Simulation summary

formula, symmetry, case, functional, remark, result
hexagonal Y6NiIn2, "P-62m, hexagonal", "neutral native Y interstitial, 27-atom cell, from the pure elements", GGA-PBEsol, -, ΔE_f 2.0 eV
RbScTe2, R-3m, "(11-20) surface, 6.4 Å film", HSE, -, VBM depth below vacuum 4.4 eV
CrRh5, P-62m, "(10-10) surface, 8.0 Å film", GGA-PBEsol, -, DOS within ~0.2 eV of E_F 1.598 states/eV per atom
Ta4Ga2C, Pbam, "(100) surface, 7.2 Å film", r²SCAN, -, DOS within ~0.2 eV of E_F 0.576 states/eV per atom
tetragonal Li4LaSb3O8, "I4mm, tetragonal", -, GGA-PBEsol, doubtful: the cell and its end members may not have kept one structure, excess enthalpy over a mechanical mixture of P4/nmm LiLaO2 and P4/nmm LiSbO2 14.06 meV per atom
orthorhombic BaSrAgCuO4, "Pmmm, orthorhombic", -, GGA-PBEsol, -, bulk modulus 106 GPa
orthorhombic Sc6IrAg5, "Immm, orthorhombic", -, vdW-DF-C09, -, DOS within ~0.4 eV of E_F 0.835 states/eV per atom
trigonal SrCu2GeS4, "P3_221, trigonal", "neutral S on the Cu site, 24-atom cell, from the pure elements", GGA-PBEsol, -, ΔE_f 1.6 eV
tetragonal Pd2Ge, "I4/mmm, tetragonal", "neutral Ge vacancy, 24-atom cell, Pd-rich", GGA-PBEsol, -, ΔE_f 1.0 eV
Cd2Hg2ZnTe5, I-4m2, -, GGA-PBEsol, -, ΔE_f -0.3 eV atom⁻¹
monoclinic Sc2C3N6, "C2/m, monoclinic", -, DD-RSH-CAM, -, calculated bandgap energy 3.6 eV
tetragonal TaPt2, "I4/mmm, tetragonal", "(110) surface, 9.5 Å film", GGA-PBEsol, -, DOS within ~0.2 eV of E_F 0.544 states/eV per atom
Ir5Pt3Ni2, Cm, -, SevenNet-l3i5 (machine-learned potential), -, volume 14 Å³/atom
tetragonal Mg2Sc3Ag, "P4/mmm, tetragonal", -, r²SCAN+rVV10, -, DOS within ~0.4 eV of E_F 0.919 states/eV per atom
monoclinic TiSn2S2Se4, "C2/m, monoclinic", "freestanding sheet, 2 layers", HSE06+D3, -, cleaving energy 0.2 J/m²
monoclinic ordered MoSe1.8Te0.2, "Cm, monoclinic", -, r²SCAN+D3(BJ), doubtful, electron effective mass m* 0.63 mₑ